Simulation summary

r2SCAN meta-GGA run on HfGa2Al [I4/mmm] finished: Hf-site Vzz = -6.77 ×10²¹ V/m², EFG asymmetry parameter η at the Hf site = 0.00, unsigned quadrupole coupling constant (QCC) of Hf = 552 MHz, highest ν_NQR(Hf) = 118 MHz, Ga-site Vzz = -5.02 ×10²¹ V/m², EFG asymmetry parameter η at the Ga site = 0.00